First-principles data

| compound | space group | system | theory | result |
|---|---|---|---|---|
| SrCd<sub>2</sub>O<sub>3</sub> | Immm, #71 | - | SevenNet-0 (machine-learned potential) | bulk modulus 92 GPa |
| AuBO2 | Cc | - | evGW0@r2SCAN | calculated band gap 2.96 eV |
| TiSn<sub>3</sub>S<sub>6</sub>Te<sub>2</sub> | P3m1, #156 | - | HSE06+D3(BJ) | elastic constant C33 45.70 GPa; elastic constant C44 14.29 GPa; Poisson's ratio (Hill average) 0.258 |
| TiCu<sub>2</sub>Al | F-43m, #216 | - | HISS | calculated band gap 0.00 eV |
| Sc<sub>4</sub>HfTiIr<sub>6</sub> | C2/m, #12 | (100)-plane biaxial strain: -0.5% | HSE06 | calculated band gap 0.00 eV |
| HfMoInN | P-3m1 | - | PBEsol+DMFT | calculated band gap 0.00 eV |
| Hf<sub>2</sub>InN | R-3m, #166 | - | HSE12s | volume 16.8 Å³/atom |
| CdZn<sub>3</sub>Te<sub>2</sub>Se<sub>2</sub> | Pmm2, #25 | - | r2SCAN | formation energy -0.67 eV/atom |